First-principles data

| crystal | space group | theory | average electron effective mass [mₑ] |
|---|---|---|---|
| alpha-anhydrous cadmium sulfate | - | r²SCAN | 0.45 |
| MnSc2S4 | Fd-3m, #227 | r²SCAN | 0.81 |